DFT-HSE06 run on Sn3PtO8 in Immm, #71 (remark: doubtful: it includes the strain energy of another functional's geometry) finished: energy of mixing from PtO2 and SnO2 in the Pnnm structure = 5.391 meV/atom